At the GGA-PBEsol level, Y2AgAuTe in P-6m2, no. 187 (at 6 GPa) shows a volumetric strain of -6.867 %.